Q: What does r2SCAN on r2SCAN+rVV10 geometries give for the reaction Si-O + H2S → Si-SH + H-O of one molecule with one Si-O bond in La2Si2O7 glass (min. found across such bonds) (remark: the same calculation in r2SCAN+rVV10 missed its lab check on reaction energies; a learned potential made the glass; the search is unsure in glasses with a metal; the attacked bond doesn't fully break)?
A: The energy of the product minus that of the free molecule plus the empty glass is 1.03 eV.

Q: What does RPBE//rev-vdW-DF2 give for the reaction HfH(NH2)(Cp)* → HfH(NH2)* + (Cp)* on Hf/N-terminated HfN(100) (remark: this method puts whole depositions too far uphill)?
A: The reaction energy at infinite separation of the adsorbed species is 1.14 eV.

Q: What does optB88-vdW//rev-vdW-DF2 give for the decomposition of surface-bound CH3CH2CHCH2 to surface-bound CH3CHCHCH2 and hydrogen adatom on Ir(100) (remark: not checked against measurements)?
A: The reaction energy at infinite separation of the adsorbed species is -0.55 eV.

Q: What does rev-vdW-DF2//r2SCAN+rVV10 give for the etch step (*As)(*Br)GaBr2 → the surface without it + GaBr3(g) (GaBr3 leaving; once the site has reacted with 3 Br2) on bare GaAs(110) (1.35 nm² cell) (remark: not checked against measurements)?
A: The reaction energy to separated products is 1.01 eV.

Task: estimate the RPBE//r2SCAN+rVV10 result for the reaction O-H* + O-Cu(hfac)* → (O)2Cu* + Hhfac (later ligand exchange; following O-H* + Cu(hfac)2 → O-Cu(hfac)* + Hhfac; the grafted Cu is bonded to one O and one OH of the surface) on amorphous SiO2 with 4.1×10¹⁴ OH/cm² (in-plane supercell area 1.45 nm²) (remark: not checked against measurements; may be largely strain; one patch of a glass that a learned potential made).
Answer: reaction energy to the separated products 1.02 eV, E_rxn, adsorbed final state, no desorption 1.53 eV and E_des of the gaseous product -0.51 eV

Q: What does optB88-vdW//rev-vdW-DF2 give for the surface reaction H2(ads) + Br(ads) → HBr(ads) + H(ads) on Mo(321) bearing 7.2 preadsorbed Br per nm² (slab cell with a surface area of 1.11 nm²) (remark: not checked against measurements)?
A: The reaction energy at infinite separation of the adsorbed species is 0.82 eV.

Task: estimate the rev-vdW-DF2 result for surface decomposition of CH3CH(CH3)NCHCH3* to CH3CH(CH3)NCCH3* + H* on the Al termination of Ni2Al3(10-11) (remark: not checked against measurements).
Answer: reaction energy at infinite separation of the adsorbed species 0.04 eV

Q: What does rev-vdW-DF2 give for the reaction SiIOCH(CH3)2* → SiOCH(CH3)2* + I* on Si/Ti-terminated Ti5Si3(0001) (remark: not checked against measurements; the program warned about an electronic state)?
A: The reaction energy at infinite separation of the adsorbed species is -0.82 eV.

Task: estimate the rev-vdW-DF2 result for the cleavage of CH3O* into HCHO* and H* on the Al/Cu-terminated (101) surface of θ-phase CuAl2 (remark: not checked against measurements).
Answer: reaction energy at infinite separation of the adsorbed species 0.68 eV

Task: estimate the r2SCAN+rVV10 result for the etch step *RuCl + *Cl → RuCl2(g) (the Ru is an adatom, and takes Cl from the terrace) on RuAl(110) surface carrying 6.0 Cl atoms per nm² on its terrace (1.00 nm² slab cell) (remark: not checked against measurements; its electronic state is in doubt; r2SCAN+rVV10's magnetism here may be an artefact; the open-shell product is less sure).
Answer: reaction energy to the separated products 4.33 eV, desorption energy (E_des) of the gas-phase product 4.13 eV and product desorption energy from the most stable adsorption geometry found 4.35 eV

Task: estimate the RPBE//rev-vdW-DF2 result for the reaction Zr(cyclo[C(CH2)CHCHCHCH])(MeCp)* → Zr(MeCp)* + cyclo[C(CH2)CHCHCHCH]* on Si-terminated ZrSi2(021) (axes c < a < b) (remark: this method puts whole depositions too far uphill).
Answer: reaction energy at infinite separation of the adsorbed species -0.47 eV

Task: estimate the r2SCAN+rVV10//rev-vdW-DF2 result for SiH3CH3* → SiH2CH3* + H* on the Si-terminated tetragonal WSi2(112) surface with 4.0 N(CH3)2/nm² preadsorbed (slab cell with a surface area of 1.24 nm²) (remark: not checked against measurements).
Answer: reaction energy at infinite separation of the adsorbed species -0.67 eV

Task: estimate the r2SCAN+rVV10//rev-vdW-DF2 result for the reaction Ti(N(CH3)2)Cp(NH)* + H* → TiCp(NH)* + HN(CH3)2* on N/Ti-terminated TiN(100) (remark: this method puts whole depositions too far uphill).
Answer: reaction energy at infinite separation of the adsorbed species 0.75 eV

Task: estimate the rev-vdW-DF2 result for the dissociation of adsorbed BH3 into adsorbed BH2 and H on B-precovered Rh(211) (10.3 B atoms per nm²) (slab cell with a surface area of 1.07 nm²) (remark: not checked against measurements).
Answer: reaction energy at infinite separation of the adsorbed species -0.40 eV

Q: What does r2SCAN+rVV10//rev-vdW-DF2 give for the surface step Al(C2H5)3I* + Cu* → Al(C2H5)2I* + Cu(C2H5)* on the Al/Cu-terminated (001) surface of η2-CuAl, indexed with axes b < c < a (remark: this method puts whole depositions too far uphill)?
A: The reaction energy at infinite separation of the adsorbed species is -1.06 eV.

Q: What does optB88-vdW//rev-vdW-DF2 give for the reaction CH3N(CH2)CH2CH2N(CH3)CH3* → CH3N(CH3)CH2CH2N(CH2)CH2* + H* on Co/Si-terminated CoSi2(110) (remark: not checked against measurements)?
A: The reaction energy at infinite separation of the adsorbed species is 0.28 eV.

Task: estimate the rev-vdW-DF2 result for the reaction SiH3Cl* → SiH3* + Cl* on Ni/Si-terminated NiSi(111) precovered with 1.9 (EtCp) per nm² (1.54 nm² cell) (remark: not checked against measurements; an adsorbed state may be short-lived).
Answer: reaction energy at infinite separation of the adsorbed species -1.19 eV

Q: What does ωB97M-V//r2SCAN+rVV10 give for the ligand transfer O* + SOCl2 → O-SOCl* + Cl*, which hands Cl to a top La atom (originally bonded to 6 O) on bare (0001) surface of hexagonal La2O3 (1.20 nm² slab cell) (remark: not checked against measurements; the ligand ends on another atom)?
A: The reaction energy ΔE = E(product) − E(separated reactants), most favorable site found is -3.12 eV.

Task: estimate the r2SCAN on r2SCAN+rVV10 geometries result for the reaction Si-H + HCl → Si-Cl + H2 of one molecule with one Si-H bond in silicon-rich hydrogenated amorphous silicon nitride (SiN:H) with 13% H (modelled as Si52N56H16) (lowest found in a search over such bonds) (remark: the same calculation in r2SCAN+rVV10 missed its lab check on reaction energies; the glass is a bond-switching model).
Answer: reaction energy (relative to the gas-phase molecule and pristine glass, by-product in the gas phase, negative if exothermic) -1.09 eV

Task: estimate the HSE06-D3(BJ)//r2SCAN+rVV10 result for the reaction CH3* + H* → CH4(g) (recombinative desorption) at two bonded surface atoms (Ga-CH3 and P-H) on otherwise adsorbate-free GaAs(110) surface (in-plane supercell area 1.35 nm²) (remark: not checked against measurements).
Answer: reaction energy to the separated products 0.25 eV, E_rxn, adsorbed final state, no desorption 0.02 eV and E_des of the gaseous product 0.23 eV

Task: estimate the r2SCAN on r2SCAN+rVV10 geometries result for the reaction Ga-O + CH3OH → Ga-OCH3 + H-O of one molecule with one Ga-O bond in InGaZnO4 glass (one representative bond, r = 2.01 Å, attacked atom Ga (neighbors O ×5), leaving atom O (neighbors Ga ×2, Zn ×2, angles to the bond 89°/106°/126°)) (remark: the same calculation in r2SCAN+rVV10 missed its lab check on reaction energies; a learned potential made the glass; other bonds change too; the search is unsure in glasses with a metal; the molecule falls apart with no barrier; includes a lasting rearrangement of the glass).
Answer: energy of the product minus that of the free molecule plus the empty glass 1.87 eV

Q: What does ωB97M-V//r2SCAN+rVV10 give for the ligand transfer F* + Hacac → acac* + HF, which hands acac to a top Ga atom (originally bonded to 3 N and 3 F) on GaN (0001) slab carrying 0.75 F per top Ga (1.40 nm² slab cell) (remark: not checked against measurements; other bonds change too; the polar slab has an unscreened field)?
A: The ΔE_rxn (separated reactants → separated products) is -1.75 eV, the energy of the adsorbed product state with respect to the separated reactants is -2.99 eV and the desorption energy (E_des) of the gas-phase product is 1.24 eV.

Task: estimate the HSE06-D3(BJ)//r2SCAN+rVV10 result for the etch step (*C)2(*CH)CH + I(g) → (*C)2(*CH)C• + HI(g) (I• taking H) on 2×1 dimer-reconstructed diamond(100) surface, one H per dimer atom (1.01 nm² slab cell) (remark: not checked against measurements; without the halogen atom's spin-orbit coupling).
Answer: ΔE_rxn (separated reactants → separated products) 1.26 eV

Task: estimate the r2SCAN+rVV10//rev-vdW-DF2 result for the reaction Hf(N(CH3)2)4* → Hf(CH3NCH2)(N(CH3)2)3* + H* on Si-terminated HfSi(210) (axes b < c < a) (remark: this method puts whole depositions too far uphill).
Answer: reaction energy at infinite separation of the adsorbed species -0.17 eV

Q: What does rev-vdW-DF2 give for the reaction HI* → H* + I* on Si-terminated Mo3Si(110) precovered with 6.7 I per nm² (1.35 nm² cell) (remark: not checked against measurements)?
A: The reaction energy at infinite separation of the adsorbed species is -0.22 eV.

Task: estimate the optB88-vdW//rev-vdW-DF2 result for the reaction Al(EtCp)(CH3)* → Al(CH3)* + (EtCp)* on Al-terminated NiAl(100) (remark: this method puts whole depositions too far uphill; an adsorbate's ring lies on the surface, and has nearly left its metal).
Answer: reaction energy at infinite separation of the adsorbed species -1.16 eV

Task: estimate the RPBE//rev-vdW-DF2 result for the CH3C* → CH2C* + H* step on Al-terminated D0₂₃-ZrAl3(110) (remark: not checked against measurements).
Answer: reaction energy at infinite separation of the adsorbed species 0.16 eV

Q: What does rev-vdW-DF2//r2SCAN+rVV10 give for the reaction O-H* + Al2Me6 → O-Al2Me5* + CH4 (first ligand exchange) on hydroxylated α-Al2O3(0001), with 15.3 bridging OH per nm² (1.37 nm² cell) (remark: not checked against measurements)?
A: The ΔE_rxn (separated reactants → separated products) is -2.15 eV, the energy of the separated products relative to the separated reactants for the best site identified is -2.25 eV, the pre-desorption reaction energy E_rxn (vs. separated reactants) is -2.36 eV and the desorption energy E_des of the gaseous product is 0.21 eV.

Task: estimate the rev-vdW-DF2 result for the SiH3SiHSiH3–H bond-breaking step Si3H8* → SiH3SiHSiH3* + H* on Ni-terminated δ-Ni2Si(100) (b < a < c) with 5.7 Cl nm⁻² preadsorbed (slab cell with a surface area of 1.05 nm²) (remark: not checked against measurements; an adsorbed state may be short-lived; it may split as it lands).
Answer: reaction energy at infinite separation of the adsorbed species -0.45 eV

Task: estimate the rev-vdW-DF2//r2SCAN+rVV10 result for the etch step (*Si)2(*SiH)SnH + H(g) → (*Si)(*SiH)SnH2 + *Si• (H• breaking the Sn-Si back bond, from the Sn side; Sn in place of the reacting Si atom) on Si(100)-(2×1), with one H on each dimer atom (1.18 nm² cell) (remark: not checked against measurements).
Answer: E_rxn (product minus isolated reactants) -0.95 eV

Task: estimate the PBE0-D3(BJ) on r2SCAN+rVV10 geometries result for the reaction Sn-O + NH3 → Sn-NH2 + H-O of one molecule with one Sn-O bond in ZnSnO3 glass (min. found across such bonds) (remark: the same calculation in r2SCAN+rVV10 missed its lab check on reaction energies; a learned potential made the glass; the search is unsure in glasses with a metal; may be too high, as the bonds picked for it gave no value; the attacked bond doesn't fully break; includes a lasting rearrangement of the glass).
Answer: energy of the product minus that of the free molecule plus the empty glass 0.37 eV

Q: What does r2SCAN on r2SCAN+rVV10 geometries give for the reaction C=C + NH3 → C(NH2)-CH of one molecule with one C=C bond in hydrogenated amorphous carbon (a-C:H) with 36% H (modelled as C96H54) (at one 1.36 Å bond picked for a low transition state, with the attacked C bonded to 3 C, and the double bond's other C to 3 C at angles of 117° and 124° to the bond) (remark: the same calculation in r2SCAN+rVV10 missed its lab check on reaction energies; the glass is a bond-switching model)?
A: The energy of the product minus that of the free molecule plus the empty glass is 0.00 eV.